Simulation summary

formula	space group	case	theory	remark	result
polar o-HfO2 co-doped on the cation sublattice with La (6.25%) and Nb (6.25%)	-	Hf28La2Nb2O64 SQS (one configuration), (001) film strained biaxially by 0%, collective polarization reversal, o-t-o path	HSE06 on r²SCAN+rVV10 geometries	-	calculated VBM–CBM gap (at the transition state) 4.8 eV
regular silicon–oxygen bond near the interface of HfO2/SiO2 on Si0.75Ge0.25(001) strained to silicon	-	1.7 Å into the amorphous SiO2 from interface 1, the upper (001) face of Si0.75Ge0.25 against SiO2, total charge 0, reaction: among the atoms of Si-O + H2, a step that breaks Hf-H and H-H and forms O-H and Si-H	RPBE	one path at one site in one model; not checked against measurements	relative energy of the initial state (zero: separated neutral site and H2 gas molecule) 0.00 eV; FS energy referenced to the separated reactants, neutral site and gas-phase H2 2.01 eV
zinc-blende AlAs	-	Be_Al–Vac_As pair, charge 0, C3v symmetry, atom: the defect's Be, with 3 As as neighbours	r2SCAN	-	largest principal self-force constant with all other atoms frozen 9.34 eV/Å²; on-site force constant along the intermediate principal axis (all other atoms fixed) 9.34 eV/Å²; self-force constant along the softest principal axis with the rest of the lattice frozen 2.77 eV/Å²
bare monoclinic HfO2(001)	-	Si atom (bonded to 3 H and N, and to O and Hf of the surface) of intact adsorbed trisilylamine, coverage 0.95 per nm²	PBEsol ΔSCF on r²SCAN+rVV10 geometries	its lab check passed, but had no case like this; the surface is metastable, as it has a lower form; at best metastable, as a reacted form is lower; a bond of the surface opens	Si 2p3/2 BE (vs. E_vac of the adsorbate-free surface, one-point calibration to experiment) 107.11 eV
c-Si	-	Te_Si–Te_Si pair, charge +1, spin 1/2, about C3v symmetry, nucleus: Si with 3 Si at 2.33 to 2.34 Å and 1 Te at 2.57 Å, with the most spin, mean of 3 alike	HSE06	probably depends on the cell's size; the isotropic part lacks core polarization	smallest-magnitude principal value of the ²⁹Si hyperfine tensor -2.07 MHz; intermediate-magnitude principal value of the ²⁹Si hyperfine tensor -2.16 MHz; ²⁹Si A-tensor eigenvalue of greatest magnitude -29.9 MHz
gaseous YCp2(SiH3)	-	name: bis(cyclopentadienyl)(silyl)yttrium	G0W0@ωB97X-D3(BJ)//ωB97X-D3(BJ)	not checked against measurements	ionization energy of occupied level 13, counted from the highest, degenerate levels grouped 26.9 eV; ionization energy of occupied level 14, counted from the highest, degenerate levels grouped 31.8 eV
Al2Ca	Fd-3m, #227	O_i–Vac_Al pair	LAK + defect scattering theory	not checked against measurements	dilute-limit defect resistivity per at.% 26.0 μΩ cm per at.%
the reaction MoO2I2* → MoO2I* + I* on Mo(111)	-	-	optB88-vdW//rev-vdW-DF2	the same calculation in rev-vdW-DF2 missed its lab check; a bond is so stretched that an adsorbate may be little more than its pieces; it probably has a faster way to split	barrier height from the adsorbed reactant to the transition state 0.53 eV
vacant O site with 2 N occupying 2 adjacent O sites, near the amorphous SiO2/amorphous InGaZnO4 interface	-	at a depth of 3.3 Å in amorphous InGaZnO4 from interface 1	TASK	one site in one model; includes a wider rearrangement of the stack; an unsure charge correction; the same calculation in HSE06 missed its lab check	thermodynamic transition level ε(+6/+5) relative to the valence band maximum of amorphous InGaZnO4 1.16 eV; thermodynamic transition level ε(+5/0) relative to the valence band maximum of amorphous InGaZnO4 1.04 eV
amorphous indium-zinc oxide (5:1 In:Zn)	-	O atom (bonded to 3 In and 1 Zn; 3.57 Å from the defect) at interstitial H (charge +1; as a hydroxyl; nearest metals In at 2.6 Å, In at 2.6 Å, In at 2.6 Å, In at 2.8 Å and In at 3.4 Å)	LAK on r²SCAN geometries	such values missed their lab check; a learned potential made the glass; the sign means little, as η is near 1	C_Q (e²qQ/h) of ¹⁷O -2.37 MHz
the reaction Cu(P(CH3)3)Cp(g) + 17/2 H2O2(g) → Cu(s) + P(CH3)3(g) + CO2(g) + 4 CO(g) + 11 H2O(g)	-	-	rev-vdW-DF2	this method missed its lab check, putting depositions too far uphill	electronic contribution to the reaction energy -22.61 eV; free energy of reaction, ΔG_r, at 200 °C and a partial pressure of 1 bar for each gas -28.18 eV; free energy of reaction, ΔG_r, at 300 °C and a partial pressure of 1 bar for each gas -29.25 eV; free energy of reaction, ΔG_r, at 400 °C and a partial pressure of 1 bar for each gas -30.30 eV
the aqueous cleavage of the Si-Ge bond of SiH2(GeH3)-GeH3 (a cluster model of SiGe) by HF	-	6 further explicit waters, etchant at 1 mol/L, associative path	PBE0-D3(BJ)/SMD//B3LYP-D4	this method missed its lab check; the change with temperature is unreliable; rough, as its top isn't a saddle; ωB97M-V's barriers for Ge and SiGe are far above those from measured etch rates	lg(k/s⁻¹) per bond from Eyring theory at 80 °C and c(etchant) = 1 mol/L -3.0
a shorted capacitor of polar (Pca21) Hf0.5Zr0.5O2 (001) between Ti-ended TiN(111) electrodes	-	8 cation planes thick, ordered alloy, rock-salt TiN strained to fit the film, abrupt single-domain model, polarization counted from cubic fluorite, with Ta in place of the metal of the electrode's first plane at its top interface, at the top electrode	spin-polarized r²SCAN+rVV10 on geometries relaxed without spin	the same calculation in r2SCAN+rVV10 missed its lab check; includes any change in the interface's bonding	Φ_n(P away from electrode) − Φ_n(P toward electrode) -0.35 eV
gaseous SiH2Et2	-	name: diethylsilane	binary-encounter-Bethe (BEB) theory on G0W0 levels//ωB97X-D3(BJ)	not checked against measurements	electron impact energy at maximum σ_ion 68 eV
a-InGaZnO4 (6.9 OH/nm²)	-	band of the C-C stretch of CH3 bonded to C (mixed with the O-C stretch of CH2 bonded to C and O; the higher in wavenumber of 2 such; one mode per cell) at the reacting site after the step O-H* + Si(OEt)4 → O-Si(OEt)3* + EtOH, lateral cell size 1.2 nm²	r²SCAN+rVV10	not checked against measurements; one small patch, and a learned potential made the glass; the product may have lower forms	IR intensity per cell with the field normal to the surface 2.2 km/mol
N on O's site near the interface of amorphous Al2O3 on amorphous InGaZn4O7	-	2.3 Å into the amorphous Al2O3 from interface 1, at a site bonded to 4 Al	HSE06	one site in one model; a metastable level; includes a wider rearrangement of the stack; not converged with the cell's size; this method missed its lab check; includes rebonding	ΔQ (+4/+3) 7.4 amu^½ Å